First-principles data

Ag<sub>3</sub>IrF<sub>6</sub> (P2<sub>1</sub>/c, monoclinic)
functional: r2SCAN
band gap pressure coefficient: 6.2 meV/GPa
calculated V(dE_g/dV): -0.31 eV
calculated hydrostatic deformation potential of the lowest direct gap (dE/d ln V): -0.31 eV
incompressibility K: 49.0 GPa

Ca<sub>2</sub>GaSbSe<sub>5</sub> (Cmc2<sub>1</sub>, orthorhombic)
functional: r2SCAN+rVV10
band gap pressure coefficient: -20.4 meV/GPa
calculated V(dE_g/dV): 1.00 eV
calculated hydrostatic deformation potential of the lowest direct gap (dE/d ln V): 0.25 eV
incompressibility K: 48.8 GPa

SrCuCrS3 (Cmcm)
functional: r2SCAN
band gap pressure coefficient: 26.8 meV/GPa
calculated V(dE_g/dV): -1.90 eV
calculated hydrostatic deformation potential of the lowest direct gap (dE/d ln V): -1.79 eV
volume dependence of the magnetic moment, ∂ln m/∂ln V: 0.37
incompressibility K: 70.8 GPa

Ag2FeF5 (Immm)
functional: r2SCAN+U
band gap pressure coefficient: -23.3 meV/GPa
calculated V(dE_g/dV): 1.38 eV
calculated hydrostatic deformation potential of the lowest direct gap (dE/d ln V): 1.17 eV
volume dependence of the magnetic moment, ∂ln m/∂ln V: 0.01
incompressibility K: 59.2 GPa

RaSr3F8 (Pm-3m)
functional: r2SCAN
band gap pressure coefficient: 40.9 meV/GPa
calculated V(dE_g/dV): -2.78 eV
calculated hydrostatic deformation potential of the lowest direct gap (dE/d ln V): -4.02 eV
incompressibility K: 68.1 GPa

Ba<sub>3</sub>Al<sub>3</sub>N<sub>5</sub> (P-1, triclinic)
functional: r2SCAN
band gap pressure coefficient: 1.6 meV/GPa
calculated V(dE_g/dV): -0.17 eV
calculated hydrostatic deformation potential of the lowest direct gap (dE/d ln V): -0.45 eV
incompressibility K: 102 GPa

BaYCuCoO5 (P4mm)
functional: r2SCAN+U
band gap pressure coefficient: 1.8 meV/GPa
calculated V(dE_g/dV): -0.20 eV
volume dependence of the magnetic moment, ∂ln m/∂ln V: 0.18
incompressibility K: 111 GPa

monoclinic SrHfSi2O7 (P2_1/c)
functional: r2SCAN
band gap pressure coefficient: 47.2 meV/GPa
calculated V(dE_g/dV): -5.17 eV
calculated hydrostatic deformation potential of the lowest direct gap (dE/d ln V): -5.17 eV
incompressibility K: 110 GPa

MgV<sub>3</sub>O<sub>8</sub> (C2/c, monoclinic)
functional: r2SCAN+U
band gap pressure coefficient: -21.1 meV/GPa
calculated V(dE_g/dV): 2.17 eV
calculated hydrostatic deformation potential of the lowest direct gap (dE/d ln V): 2.30 eV
volume dependence of the magnetic moment, ∂ln m/∂ln V: 0.33
incompressibility K: 103 GPa

tetragonal cadmium diphosphide
functional: r2SCAN
band gap pressure coefficient: -3.2 meV/GPa
calculated V(dE_g/dV): 0.20 eV
calculated hydrostatic deformation potential of the lowest direct gap (dE/d ln V): -0.41 eV
incompressibility K: 62.1 GPa

Ca<sub>2</sub>MnN<sub>3</sub> (C2/c, monoclinic)
functional: r2SCAN
band gap pressure coefficient: 2.9 meV/GPa
calculated V(dE_g/dV): -0.28 eV
calculated hydrostatic deformation potential of the lowest direct gap (dE/d ln V): -0.28 eV
volume dependence of the magnetic moment, ∂ln m/∂ln V: 0.27
incompressibility K: 98.0 GPa

bismuth oxyselenide (C2/c, monoclinic)
functional: r2SCAN+rVV10
band gap pressure coefficient: -72.1 meV/GPa
calculated V(dE_g/dV): 3.96 eV
calculated hydrostatic deformation potential of the lowest direct gap (dE/d ln V): 2.34 eV
incompressibility K: 54.9 GPa

HgBeS<sub>2</sub> (Cm, monoclinic)
functional: r2SCAN
band gap pressure coefficient: 25.8 meV/GPa
calculated V(dE_g/dV): -1.90 eV
calculated hydrostatic deformation potential of the lowest direct gap (dE/d ln V): -1.90 eV
incompressibility K: 73.4 GPa

Ba<sub>3</sub>AlN<sub>3</sub> (P6<sub>3</sub>/m, hexagonal)
functional: r2SCAN
band gap pressure coefficient: 35.9 meV/GPa
calculated V(dE_g/dV): -0.97 eV
incompressibility K: 27.1 GPa

CrV3O9 (C2/c)
functional: r2SCAN+U
band gap pressure coefficient: -50.3 meV/GPa
calculated V(dE_g/dV): 2.14 eV
calculated hydrostatic deformation potential of the lowest direct gap (dE/d ln V): 2.00 eV
volume dependence of the magnetic moment, ∂ln m/∂ln V: 0.07
incompressibility K: 42.5 GPa

Y<sub>2</sub>MgSe<sub>4</sub> spinel
functional: r2SCAN+rVV10
band gap pressure coefficient: -23.3 meV/GPa
calculated V(dE_g/dV): 1.36 eV
calculated hydrostatic deformation potential of the lowest direct gap (dE/d ln V): 1.36 eV
incompressibility K: 58.1 GPa

La2MgZrO6 (P21/c)
functional: r2SCAN
band gap pressure coefficient: 6.5 meV/GPa
calculated V(dE_g/dV): -0.96 eV
calculated hydrostatic deformation potential of the lowest direct gap (dE/d ln V): -0.85 eV
incompressibility K: 148 GPa

calcium peroxide (Pna2<sub>1</sub>, orthorhombic)
functional: r2SCAN
band gap pressure coefficient: 24.5 meV/GPa
calculated V(dE_g/dV): -2.48 eV
calculated hydrostatic deformation potential of the lowest direct gap (dE/d ln V): -2.40 eV
incompressibility K: 101 GPa

C<sub>8</sub>H<sub>8</sub>Cu<sub>3</sub>Na<sub>2</sub>O<sub>16</sub> (P-1, triclinic)
functional: r2SCAN+rVV10
band gap pressure coefficient: 25.4 meV/GPa
calculated V(dE_g/dV): -0.43 eV
calculated hydrostatic deformation potential of the lowest direct gap (dE/d ln V): -0.40 eV
volume dependence of the magnetic moment, ∂ln m/∂ln V: 0.04
incompressibility K: 16.7 GPa

Mo<sub>2</sub>Si<sub>4</sub>O<sub>7</sub>(PO<sub>4</sub>)<sub>4</sub> (P-1, triclinic)
functional: r2SCAN+U
band gap pressure coefficient: -7.7 meV/GPa
calculated V(dE_g/dV): 0.20 eV
calculated hydrostatic deformation potential of the lowest direct gap (dE/d ln V): 0.20 eV
volume dependence of the magnetic moment, ∂ln m/∂ln V: 0.03
incompressibility K: 26.0 GPa

Na<sub>4</sub>CoO<sub>3</sub> (Cc, monoclinic)
functional: r2SCAN+U
band gap pressure coefficient: 53.7 meV/GPa
calculated V(dE_g/dV): -2.74 eV
calculated hydrostatic deformation potential of the lowest direct gap (dE/d ln V): -2.65 eV
volume dependence of the magnetic moment, ∂ln m/∂ln V: 0.01
incompressibility K: 50.9 GPa

iron oxyfluoride (Pnma, orthorhombic)
functional: r2SCAN+U
band gap pressure coefficient: 6.5 meV/GPa
calculated V(dE_g/dV): -0.65 eV
calculated hydrostatic deformation potential of the lowest direct gap (dE/d ln V): -0.42 eV
volume dependence of the magnetic moment, ∂ln m/∂ln V: 0.10
incompressibility K: 99.4 GPa

FeHfF6 (Immm)
functional: r2SCAN+U
band gap pressure coefficient: -18.6 meV/GPa
calculated V(dE_g/dV): 1.56 eV
calculated hydrostatic deformation potential of the lowest direct gap (dE/d ln V): 1.38 eV
volume dependence of the magnetic moment, ∂ln m/∂ln V: 0.00
incompressibility K: 84.1 GPa

Ca<sub>2</sub>Fe(PO<sub>4</sub>)<sub>2</sub>·4H<sub>2</sub>O (P-1, triclinic)
functional: r2SCAN+U
band gap pressure coefficient: -15.2 meV/GPa
calculated V(dE_g/dV): 1.07 eV
calculated hydrostatic deformation potential of the lowest direct gap (dE/d ln V): 1.10 eV
volume dependence of the magnetic moment, ∂ln m/∂ln V: 0.00
incompressibility K: 70.4 GPa